crystal	space group	system	functional	remark	calculated direct gap E<sub>g</sub>,dir [eV]
calcium disulfide	Pna2<sub>1</sub>	-	OFR2	-	2.271
RhAuO<sub>2</sub>	R-3m	under +1.8% shear between [1-100] and [0001]	DFT (PBEsol)	doubtful	0.980